Calculations on rhombohedral scandium indium selenide (ScInSe2) (space group R3m, No. 160) with HSE06 yield a theoretical band gap of 0.40 eV.
Calculations on hexagonal Sc4SiN2S (space group P-6m2, No. 187) with r²SCAN yield a colour CIELAB (L*) of 73, a colour CIELAB (a*) of -1, a colour CIELAB (b*) of 6 and a colour CIELAB (C*) of 6.
Calculations on hexagonal intermetallic LaPdPtIn (space group P-6m2, No. 187) with r²SCAN yield a mean Bader charge (La) of 1.59 e, a mean Bader charge (Pd) of -0.78 e, a mean Bader charge (Pt) of -1.24 e and a mean Bader charge (In) of 0.43 e.
Calculations on orthorhombic intermetallic NbFe6Al6 (space group Immm, No. 71) with r²SCAN yield a theoretical band gap of 0.00 eV.